First-principles data

| Crystal | System | Method | Remark | BE(Si 2p3/2) relative to E_vac of the surface prior to adsorption (single-line experimental calibration) [eV] | Si 2p3/2 chemical shift referenced to the substrate's own Si 2p3/2 line [eV] |
|---|---|---|---|---|---|
| Si(100)-(2×1), with one F on each dimer atom | surface Si atom (bonded to F and 2 Si, and to C of the adsorbate; 1.4 Å below the adsorbate-free surface's top heavy atom) beside reacted pyridine (inserted into a surface Si-Si bond), coverage 0.85 per nm² | PBEsol ΔSCF on r2SCAN+rVV10 geometries | other products may be lower | 106.59 | 0.96 |